First-principles data

Task: estimate the r²SCAN+rVV10 result for the etch step (*Si)2SiF2 + HF(g) + H2O(g) → (*Si)SiF3 + *SiH + H2O(g) (HF breaking the Si-Si back bond, with H2O as the proton's relay; once the site has reacted with 1 HF) on Si(100)-(2×1), with one H on each dimer atom (1.18 nm² cell) (remark: not checked against measurements).
Answer: co-adsorption energy of both molecules before reaction (negative if bound) -0.85 eV, reaction energy (from the separated reactants to the separated products) -1.29 eV, reaction energy (from the separated reactants to the adsorbed products, before desorption) -1.41 eV and desorption energy of the gaseous product 0.12 eV

Task: estimate the HSE06-D3(BJ)//r²SCAN+rVV10 result for the reaction Ti(hfac)3* + F* + Hhfac(g) → Ti(hfac)4* + HF(g) at a top Ti atom (originally bonded to 4 O and 2 F) on anatase TiO2(101) after fluorination to 10.3 F nm⁻² (1.16 nm² supercell) (remark: not checked against measurements; a state may be metastable; crowded by its periodic images).
Answer: reaction energy of the ligand's uptake 0.89 eV

Q: What does HSE06 on r²SCAN geometries give for an O atom (bonded to 3 Ga at 1.89 to 1.94 Å) in amorphous InGaZnO4 (cooled at 270 K/ps) (defect-free, quenched sample 1) (remark: such values missed their lab check; a learned potential made the glass)?
A: The quadrupole coupling C_Q of ¹⁷O is 5.11 MHz.

Task: estimate the rev-vdW-DF2//r²SCAN+rVV10 result for the reaction Ru(C6H6)(chd) → Ru(chd)* + C6H6* (Ru(C6H6)(chd) = (benzene)(1,3-cyclohexadiene)ruthenium) on bare Ru(0001) (1.01 nm² cell) (remark: not checked against measurements).
Answer: reaction energy (from the separated reactants to the adsorbed products) -3.57 eV

Q: What does PBEsol ΔSCF on r²SCAN+rVV10 geometries give for a C atom (in C5HF6O2; bonded to O and 2 C, and to O of the surface) of reacted hexafluoroacetylacetone (enol) (split into C5HF6O2 (on Ga and O) and H (on O)) on clean β-Ga2O3(010) slab (surface concentration Γ = 0.73 nm⁻²) (remark: its lab check passed, but had no case like this; the surface is metastable, as it has a lower form; other products may be lower)?
A: The core-level C 1s binding energy (from the vacuum level of the adsorbate-free surface, calibrated to one measured line) is 294.12 eV.

Q: What does transition-state theory on RPBE//r²SCAN+rVV10 give for the reaction O-InMe2* + H2O + H2O → O-InMe(OH)* + CH4 + H2O (co-reactant's ligand exchange; following O-H* + InMe3 → O-InMe2* + CH4; the grafted In is bonded to one O and one OH of the surface) on α-cristobalite SiO2(101) terminated by 4.9 non-geminal single silanol groups per nm² (1.63 nm² supercell) (remark: r2SCAN+rVV10 missed its lab check on barriers)?
A: The log10 of the rate constant of crossing the barrier in s⁻¹ (from the adsorbed state, 100 °C) is 1.3, the log10 of the rate constant of crossing the barrier in s⁻¹ (from the adsorbed state, 200 °C) is 3.7, the log10 of the rate constant of crossing the barrier in s⁻¹ (from the adsorbed state, 300 °C) is 5.3 and the log10 of the rate constant of crossing the barrier in s⁻¹ (from the adsorbed state, 400 °C) is 6.5.

Q: What does rev-vdW-DF2 with HSE06 band edges give for P_Zn in zinc selenide (ZnSe) (using elemental reference phases for the atomic chemical potentials) (remark: not checked against measurements)?
A: The formation energy with Fermi level in mid gap is 3.06 eV and the most stable charge with Fermi level in mid gap is 1 e.

Task: estimate the DFT-PBEsol result for As_i in bixbyite In2O3 (net charge +3 e).
Answer: distance from As to O (the 3 nearest O) 1.84 Å and distance from As to O (the 4th to 6th nearest O) 2.66 Å